Simulation summary

r2SCAN predicts that Sc2PtS (Cmcm) has a single-crystal elastic constant C11 of 168 GPa, a single-crystal elastic constant C12 of 51.6 GPa, a single-crystal elastic constant C13 of 111 GPa, a single-crystal elastic constant C22 of 212 GPa, a single-crystal elastic constant C23 of 80.2 GPa and a single-crystal elastic constant C33 of 174 GPa. r²SCAN+rVV10 predicts that Cs2CaCe2Se6 (C2/m, monoclinic) has a pressure coefficient of the band gap dE_g/dP of 39.2 meV/GPa, a computed band gap volume deformation potential of -1.10 eV, a computed rate of change of the minimum vertical gap with the natural logarithm of volume of -1.11 eV and a bulk modulus of 28.0 GPa. r2SCAN predicts that Na5PaO5 (C2/m, monoclinic) has an average Bader volume per Na atom of 9.0 Å3, an average Bader volume per Pa atom of 16.1 Å3 and an average Bader volume per O atom of 18.9 Å3. r2SCAN gives BaCrS2 (P4/nmm, tetragonal) a volume of 24.4 Å^3/atom. r²SCAN+rVV10 gives CuAsF5 (C2/c) an effective mass of electrons in the layer plane of 15 m₀, a density of states effective mass for electrons of 16 m₀, a CB effective density of states at 300 K of 1.7e+21 cm⁻³, an energy difference from the first conduction band to the next with the same spin of 2.96 eV, a mh of 8.7 m₀ and an in-plane hole effective mass of 8.2 m₀. r2SCAN gives VNi6Zn (P4/mmm) a 3d-projected electron count per V site in the occupied bands of 3.9, a V 3d-band center vs. EF (occupied states) of -2.81 eV, a 3d-projected electron count per Ni site in the occupied bands of 8.9, a Ni 3d-band center vs. EF (occupied states) of -2.07 eV, a 3d-projected electron count per Zn site in the occupied bands of 10 and a Zn 3d-band center vs. EF (occupied states) of -7.29 eV. r2SCAN predicts that La3Ag4Al2 (C2/m) has a plasma frequency ωp of 3.18 eV, a Fermi velocity vF (rms) of 3.32 ×10⁵ m/s, a product of electrical resistivity ρ and carrier mean free path λ of 18.4 ×10⁻¹⁶ Ω m², a minimum plasma frequency of 2.62 eV, a plasma frequency along the direction where it is highest of 3.43 eV and a resistivity scaling figure of merit ρλ for the best axis of 16.2 ×10⁻¹⁶ Ω m². r2SCAN predicts that TaNiB (Cmcm, orthorhombic) has a single-crystal elastic constant C44 of 143 GPa, a single-crystal elastic constant C55 of 248 GPa and a single-crystal elastic constant C66 of 163 GPa.